Calculated properties

Crystal, Space group, System, Functional, Result
KYb3N, P63/mmc, -, DFT-r2SCAN, net spin moment 0.04 μB per atom
NaCoS2, I4/mcm, -, DFT-r2SCAN, enthalpy of formation -0.65 eV atom⁻¹
Ta5In, P4/mmm, -, DFT-PBE, shear elastic modulus 63 GPa; E-modulus 168 GPa
CdPtF6, R-3, -, r²SCAN+rVV10, net spin moment 0.00 μB per atom
Tl3CuMn2S4, Cm, -, DFT-r2SCAN, average volume per atom 25.0 Å3/atom
Rh2MnGe, I4/mmm, -, DFT-PBE, enthalpy of formation -0.43 eV atom⁻¹
CaRhBi, Pnma, metal: Ca, DFT-r2SCAN, "reduction potential vs. Ca 0.67 V; first-step Ca uptake capacity 51 mAh/g; anodic limit vs. Ca 0.78 V; Qox (first step, Ca extraction) 152 mAh/g"
MnVO4, Cc, -, r²SCAN+U, net spin moment 0.67 μB per atom